Computed values

compound & symmetry & functional & remark & enthalpy of formation [eV/atom] \\
\hline
Fr$_{2}$PI$_{4}$Br & I4mm & HSE06 & - & -1.0 \\
LaMg$_{4}$Ge$_{3}$ (lanthanum magnesium germanide) & P4/mmm & LDA & - & -0.4 \\
FeC$_{2}$N$_{2}$S$_{2}$ & P-1 & LDA & doubtful: it includes the strain energy of another functional's geometry & 0.2 \\
intermetallic HfTi$_{2}$Cr & Immm & MACE-MPA-0 (machine-learned potential) & - & 0.0 \\
intermetallic Sc$_{6}$CoNi$_{3}$Zn$_{2}$ & I4mm & PET-OMat-S (machine-learned potential) & - & -0.4 \\
V2MoRu & P4/mmm & PBEsol & - & -0.3 \\
intermetallic Sc$_{3}$Hf$_{2}$ZrIr$_{6}$ & C2/m & PBEsol & - & -0.9 \\
ordered CaSe$_{0.25}$Te$_{0.75}$ & Cmmm & r²SCAN & - & -2.0 \\
BeCdZn2Te4 & R3m & LDA & doubtful: it includes the strain energy of another functional's geometry & -0.3 \\
SrPtSn$_{2}$Si (strontium platinum tin silicide) & I4mm & optB86b-vdW & - & -0.6 \\
V3C & Cmcm & vdW-DF2 & - & -0.3 \\
intermetallic La$_{2}$PdCuZn$_{4}$ & Amm2 & r²SCAN & - & -0.5 \\
Al$_{2}$GaPAs$_{2}$ & Immm & PBEsol & - & -0.2 \\
P4Se3 & Pnma & HSE06+D3(BJ) & - & 0.0 \\
Al$_{4}$BAs$_{3}$P$_{2}$ & R3m & HSE06 & doubtful: it includes the strain energy of another functional's geometry & -0.4 \\
intermetallic V$_{3}$MoCu$_{4}$Al$_{4}$ & I4mm & PBEsol & - & -0.2 \\
GeNb$_{2}$GaSb$_{2}$ & P-4m2 & mBEEF & - & -0.4 \\
Cd$_{2}$ZnS$_{3}$ (cadmium zinc sulfide) & P6$_{3}$mc & PBEsol & - & -0.7 \\
intermetallic Lu$_{3}$Ag$_{2}$Al & P-3m1 & PBEsol & - & -0.3 \\
SrCd2Br5Cl & Cm & MS1 & doubtful: it includes the strain energy of another functional's geometry & -1.4 \\
HgPb$_{3}$S$_{2}$Te$_{2}$ & P3m1 & LDA & - & -0.2 \\
TiPt$_{6}$Si$_{4}$ (titanium platinum silicide) & P-6m2 & PBEsol & - & -0.7 \\
CdZnCuMgSe$_{4}$ & I-4 & AM05 & doubtful: it includes the strain energy of another functional's geometry & -0.6 \\
ordered HgS$_{0.4}$Se$_{0.6}$ & R3m & BLYP+D3 & - & -0.4 \\
Mo$_{3}$Ta$_{3}$Ge$_{2}$Si & P-62m & SevenNet-0 (machine-learned potential) & - & -0.5 \\
Cd$_{4}$S$_{2}$TeSe & I-4m2 & optB88-vdW & - & -0.5 \\
intermetallic MgZr$_{2}$Rh & P4mm & PET-OMAD-S (machine-learned potential) & - & -0.4 \\
ordered Mg$_{0.5}$Cd$_{0.5}$Te & Pmc2$_{1}$ & PET-OMat-S (machine-learned potential) & - & -0.7 \\
RbScCdF$_{6}$ (rubidium scandium cadmium fluoride) & P312 & HSE06 & - & -3.3 \\
In$_{7}$P$_{3}$As$_{4}$ & R3m & PET-OMAD-S (machine-learned potential) & - & -0.2 \\
WVC2 & Amm2 & PET-OMat-S (machine-learned potential) & - & -0.2 \\
Al$_{4}$GaN$_{2}$As$_{3}$ & R3m & LDA & doubtful: it includes the strain energy of another functional's geometry & -0.5 \\